Computed values

monoclinic KIBr (Cm) was studied in HISS (remark: doubtful), where its electron band mass equals 0.37 m0. monoclinic Nb4PbSrO12 (P2/m) (fixed BaSrNb4O12 cell) was studied in GGA-PBEsol, where its electron band mass equals 0.86 m0. C6HF5O (Cc) (-3% uniaxial strain along [100], other dimensions held) was studied in HSE06+D3(BJ), where its electron band mass equals 0.63 m0. Within GGA-PBEsol, rhombohedral ordered In0.4Al0.6P (R3m) ((10-10) in-plane biaxial strain of +1.5%) is found to have an electron band mass of 0.37 m0. Within HSE06+D3, CTe2 (Pa-3) is found to have an electron band mass of 1.74 m0. cubic TaBiBa2O6 (Fm-3m) (external pressure of 2.5 GPa) was studied in r²SCAN, where its electron band mass equals 0.81 m0. orthorhombic Hf2PbSrO6 (Imm2) was studied in AM05, where its electron band mass equals 0.46 m0. tetragonal TiCdTl2S4 (I-42m) was studied in HSE, where its electron band mass equals 0.31 m0. monoclinic ordered MgPb2I5.5Br0.5 (Pm) was studied in vdW-DF-C09, where its electron band mass equals 0.29 m0. La2STeH2 (P-3m1) (+3% uniaxial strain along [1-100]) was studied in HSE, where its electron band mass equals 0.31 m0. trigonal ordered Sn0.5Si0.5O2 (P312) (88% unlike-species pairs, P312 ordering) was studied in GGA-PBEsol, where its electron band mass equals 0.66 m0. monoclinic Si2GeC3 (Cm) (+1.6% biaxial strain in (100), no Poisson relaxation) was studied in r²SCAN (remark: doubtful), where its electron band mass equals 0.39 m0. CsKPdSi2 (P3m1) (on the lattice of CsRbPdSi2) was studied in LMBJ, where its electron band mass equals 0.40 m0. Within rev-vdW-DF2, 1T-SnSe2 (P-3m1) (+0.75% biaxial strain in the (10-10) plane) (remark: doubtful: the gap is so narrow that the bands may be inverted) is found to have an electron band mass of 0.27 m0. When SnSe2 (P-3m1) is measured, the electron mass is 0.4 m_e (single crystal, effective mass, n-type, uncertainty 0.2). Within AM05, monoclinic LiYBaTe3 (P21/m) is found to have an electron band mass of 0.42 m0. CdS (R3m) (at 4.5 GPa) was studied in r2SCAN+SOC, where its electron band mass equals 0.16 m0. Measurements on CdS (hexagonal, P63mc) at ambient pressure find an electron mass of 0.21 m_e.